Calculations on O6TeW (Cmmm, no. 65) (-1.6% (100) biaxial strain) with GGA-PBEsol (remark: doubtful) yield a direction-averaged hole mass m_h (harmonic mean) of 1.676 m0.